First-principles data

[rev-vdW-DF2] Pt(CH3)3Cp adsorbed on Pt(111): ΔZPE of adsorption = -0.04 eV, net Bader charge of the adsorbate = 0.32 e, adsorbate-induced work function change, one adsorbate per 1.29 nm² = -1.77 eV, highest unscaled harmonic adsorbate frequency ω_max = 3122 1/cm
[rev-vdW-DF2] β-Si3N4(0001) functionalized with OH at 6.0/nm² and NH at 6.0/nm², band of the Si-O stretch of OH bonded to Si (2 modes per cell) at the reacting site before the step O-H* + SiMe3(NMe2) → O-SiMe3* + HNMe2, lateral cell size 1.5 nm²: avg. bond length (stretching bonds) = 1.645 angstrom
[r2SCAN on HSE06 geometries] β-Ga2O3 (C2/m), Ca on Ga's site next to N on O's site, charge +3, spin 1/2, on the O site with 3 Ga at a mean 1.91 Å and the Ga site with 6 O at a mean 2.00 Å, about C1 symmetry, nucleus: Ca with 5 O at 2.13 to 2.33 Å, part of the defect, 3.39 Å from the atom with the most spin (remark: the isotropic part lacks core polarization): a_iso for calcium-43 = -0.26 MHz, anisotropic ⁴³Ca hyperfine constant b (A∥ = a + 2b) = -0.23 MHz
[PBEsol on HSE06 geometries] GaN (gallium nitride), (F_N–Mg_Ga) defect complex, charge 0, spin 1/2, about C1 symmetry, nucleus: Mg with 1 F at 1.99 Å and 3 N at 2.01 to 2.02 Å, part of the defect, 3.32 Å from the atom with the most spin (remark: this charge is never the stable one): e²qQ/h for ²⁵Mg = 15.0 MHz, net spin within the atom's Voronoi cell = 0.028 electrons
[rev-vdW-DF2 on r2SCAN+rVV10 geometries] amorphous phase of InGaZnO4, reaction In-O + H2 → In-H + H-O of one molecule with one In-O bond, one 2.18 Å bond picked as representative, attacked In with 5 O and leaving O with 1 Ga + 1 Zn + 1 In at 114°/126° to the bond (remark: barely checked against measurements; a learned potential made the glass; probably about 0.2 eV too low, to judge by coupled cluster on molecules; the search is unsure in glasses with a metal; reducing the cations instead may be far more favourable): E(TS) − E(free molecule) − E(empty glass) = 1.74 eV, activation energy relative to the molecule's lowest-energy state next to the bond = 0.44 eV
[r²SCAN] Ti2CN (I41/amd), Cd migration by the interstitial mechanism, an ordered alloy: Q_Bader(Cd), lowest-energy state = -0.11 e, local magnetic moment on Cd in the most stable configuration = 0 μB, defect-induced volume change upon relaxation, lowest-energy state = 27.4 Å^3, nearest cadmium-nitrogen separation in the lowest-energy state = 2.11 angstrom, nearest cadmium-titanium separation in the lowest-energy state = 2.41 angstrom
[HSE] oxygen interstitial close to the amorphous HfO2/amorphous In3GaZn2O8 interface, in amorphous In3GaZn2O8, 4.3 Å from interface 2, coordinated by 2 In and 2 Zn in charge state +2 and by 3 In and 1 Zn in charge state -2 (remark: one site in one model): net spin magnetic moment in charge state 0 = 0.00 μB, d(O–O), shortest bond of the O atom, q = 0 = 1.488 angstrom, IAO charge on the oxygen atom (q = 0) = -0.49 e
[r²SCAN] monoclinic ZrO2 (P21/c), Ta on Zr's site next to interstitial H, in its lowest form at each charge (remark: the pair may not be bound; not checked against measurements): (2+/0) level relative to the valence band maximum = 2.95 eV, ∂(ε(+2/0) − E_VBM)/∂P = 6 meV/GPa, d(E_C − E_T)/dp, +2/0 level = -6 meV/GPa
[harmonic transition-state theory on r2SCAN+rVV10//rev-vdW-DF2] F atom transfer from adsorbed Al(C2H5)F to the Al-terminated NiAl(100) surface, leaving Al(C2H5)* (remark: the same calculation in rev-vdW-DF2 missed its lab check on barriers): log10 of the rate constant of the forward reaction in s⁻¹ at 200 °C = 7.6, log10 of the rate constant of the forward reaction in s⁻¹ at 300 °C = 8.5, log10 of the rate constant of the forward reaction in s⁻¹ at 400 °C = 9.2, lg(k_rev/s⁻¹) at 300 °C, site-normalised, unit coverages = 5.1
[r2SCAN ΔSCF] amorphous GaZnO_x (Ga/Zn = 1/5), Zn atom (with a share of the trapped electrons; neighbours O at 2.00, 2.00 and 2.09 Å; nearest metal Zn at 2.43 Å; 2.25 Å from the defect) at interstitial H (charge -1; as a hydroxyl; nearest metals Zn at 2.2 Å, Zn at 2.4 Å, Zn at 2.4 Å, Zn at 2.4 Å and Zn at 2.8 Å) (remark: not checked against measurements; a learned potential made the glass; it may ionize in a larger cell; metals trap two of the electrons, and in HSE06 such forms are almost never as stable as charge +1; includes a lasting rearrangement of the glass; without the cell's charged background, about 0.2 eV higher per unit of positive charge): Zn 2p core-level binding energy shift relative to the Zn average in the defect-free film = -0.57 eV
[GGA-PBEsol] SrTiO3 (perovskite, 8 f.u. cell, 4 Bi in place of Sr, 4 Sc in place of Ti), one SQS, stress-free, space group Cc, pseudocubic axes a ≤ b ≤ c, single domain at 0 K and fixed strain (remark: the same calculation in r2SCAN+rVV10 missed its lab check; the cell is polar, so this may be a frozen ferroelectric's response; omits the quantum motion that keeps real SrTiO3 non-polar): minimum principal static relative permittivity = 29.0, middle eigenvalue of ε_static = 42.5, static dielectric constant ε_s (largest principal component) = 61.3
[HSE06 on r2SCAN+rVV10 geometries] wurtzite AlN with Zn on 8.33% of the cation sites and Hf on 8.33% of the cation sites, (0001) film at +1% biaxial strain, one quasi-random Al40Zn4Hf4N48 cell, lowest unconstrained path found for polarization reversal in 48 formula units: computed VBM–CBM gap (at the transition state) = 3.6 eV
[r²SCAN] amorphous indium gallium zinc oxide with an atomic ratio of In:Ga:Zn = 2:3:1, Ga atom (bonded to 5 O; 3.69 Å from the defect) at interstitial H (charge +1; as a hydroxyl; nearest metals Zn at 2.5 Å, Ga at 2.6 Å, In at 2.6 Å, In at 2.7 Å and In at 2.7 Å) (remark: such values missed their lab check; a learned potential made the glass): ⁷¹Ga NMR quadrupolar coupling parameter C_Q = -14.0 MHz, η_Q = 0.73
[r2SCAN-D4/SMD//B3LYP-D4] cleavage of the Sn–O bond by HF in water for the Sn(OH)2F-OSn(OH)3 cluster model of SnO2, 1 M etchant, 3 more waters treated explicitly, bond from the metal to the incoming group forms first (remark: this method missed its lab check; the metal has fewer neighbors than in many solids, so may react far more easily than its film; the metal may hold too few waters; ωB97M-V's barriers on metals are below measured ones; forms with a further bridge, which can be much lower, were left out): ΔG‡ at 25 °C (maximum rise in G from the reactants or any prior minimum) = 56.0 kJ mol⁻¹
[r²SCAN] Ta2AlC (P6_3/mmc), interstitial vanadium diffusion (remark: not checked against measurements): migration barrier within the (001) plane = 1.00 eV, upper-bound activation energy for migration in three dimensions = 5.84 eV, dissolution energy of V at the rate-limiting saddle point (reference: bulk vanadium) = 3.42 eV
[binary-encounter-Bethe (BEB) theory on Hartree-Fock orbitals with an ωB97M-V threshold] gaseous GeCl3(SMe), name: trichloro(methanethiolato)germane (remark: this method missed its lab check): peak value of the total electron ionisation cross-section Q_ion = 17.7 Å²